Calculations on monoclinic Ti$_{3}$CN$_{2}$ (010) (No. 15) (4.5 Å film) with DFT (PBE) yield a density of states N(E) averaged over approximately E$_{F}$ ± 0.2 eV of 0.424 states/eV per atom. Calculations on P on the S site (next to 3 Mo) in hexagonal VMoS$_{4}$ (No. 187) (1 in 16) with DFT-LDA yield a density of states N(E) averaged over approximately E$_{F}$ ± 0.4 eV of 0.460 states/eV per atom, a spin polarisation in the vicinity of the Fermi level of -11.63 %, a total spin magnetic moment of the cell of 2.119 μB and a highest spin magnetic moment among all atomic sites of 0.614 μB.